First-principles data

Ni3Se2S (space group Cmcm) by r²SCAN -> maximal altermagnetic spin-splitting energy 0.91 eV, avg. altermagnetic splitting ΔE_avg 0.198 eV, E(lowest non-altermagnetic order) − E(lowest altermagnetic order) 72.2 meV per magnetic atom
BiCoO4 (space group I41md) by r2SCAN+U -> maximal altermagnetic spin-splitting energy 0.40 eV, avg. altermagnetic splitting ΔE_avg 0.069 eV, E(lowest non-altermagnetic order) − E(lowest altermagnetic order) 24.3 meV per magnetic atom